Simulation summary

reduced-density amorphous InGaZnO$_4$ (ρ = 5.53 g cm⁻³), Zn atom (bonded to 4 O; 3.24 Å from the defect) at an O vacancy holding one H (charge -1; as H on metal; the missing O was bonded to 3 In and 1 Ga; nearest metals Zn at 1.4 Å, In at 1.8 Å, In at 2.3 Å, Ga at 3.0 Å and Ga at 3.5 Å) by DFT-r2SCAN (remark: such values missed their lab check; a learned potential made the glass; metals trap two of the electrons, and in HSE06 such forms are almost never as stable as charge +1; includes a lasting rearrangement of the glass) => ⁶⁷Zn NMR quadrupolar coupling parameter C_Q -22.0 MHz, quadrupole asymmetry parameter η 0.27